Simulation summary

Within DFT-HSE06, Ge on Zr's site next to N on O's site in monoclinic ZrO2 (space group P21/c) (in its lowest form at each charge) (remark: a charge isn't stable at this strain; not checked against measurements) is found to have a strain-induced shift in formation energy under +2% in-plane biaxial strain on (001), q = +1, E_F = E_VBM of 110 meV. Within DFT-HSE06, the B–Al complex (B_C–Al_Si) in 4H-SiC (minimum-energy configuration at every charge state) (remark: a charge isn't stable at this strain; not checked against measurements) is found to have a strain-induced shift in formation energy under +2% in-plane biaxial strain on (001), q = +4, E_F = E_VBM of 281 meV.